First-principles data

compound  space group  method  result
MnTe2Zn  R3m  r2SCAN+rVV10  zinc electric field gradient (Vzz) 0.21 ×10²¹ V/m²; zinc electric field gradient (EFG) asymmetry parameter 0.05; Zn quadrupolar coupling magnitude 0.605 MHz; Zn NQR frequency ν_NQR (highest line) 0.181 MHz; manganese electric field gradient (Vzz) -0.33 ×10²¹ V/m²; manganese electric field gradient (EFG) asymmetry parameter 0.09
Ba2HfS2Te2  I4/mmm  r2SCAN+rVV10  shear modulus 28.3 GPa; elastic modulus 71.9 GPa; ν 0.27; volumetric mass density 5.91 g/cc; inverse volume compressibility 50.6 GPa; AU 1.2
Ca3MgO4  Cmmm  DFT (r2SCAN)  conduction-band effective mass 0.67 m_0
SrMgInAl2  Imm2  DFT (r2SCAN)  real part of the dielectric constant at a wavelength of 633 nm 2.0; imaginary dielectric function ε2(633 nm) 32